DFT results

potassium bismuth telluride (K3Bi4Te8) (P-3m1, trigonal), (0001) surface plane
functional: r2SCAN
WF: 5.88 eV

Ba-Ag-Sn compound BaAg2Sn2 (I4/mmm, tetragonal), (1 1 2) surface plane
functional: PBE
WF: 3.83 eV

Pt-In compound PtIn2 (Fm-3m, cubic), (3 3 1) surface plane
functional: r2SCAN+rVV10
WF: 4.39 eV

barium gold antimonide (BaAuSb) (P63/mmc, hexagonal), (0001) surface plane
functional: PBE
WF: 1.42 eV

barium aluminum germanide (BaAl2Ge2) (I4/mmm, tetragonal), (0 0 1) surface plane
functional: PBE
WF: 1.85 eV

C54 TiGe2 (Fddd), (131) surface
functional: r2SCAN
WF: 4.32 eV

strontium copper antimonide (SrCuSb) (P63/mmc, hexagonal), (0001) surface plane
functional: r2SCAN
WF: 1.68 eV

strontium palladium phosphide (SrPdP) (P21/c, monoclinic), (1 2 0) surface plane
functional: r2SCAN
WF: 3.37 eV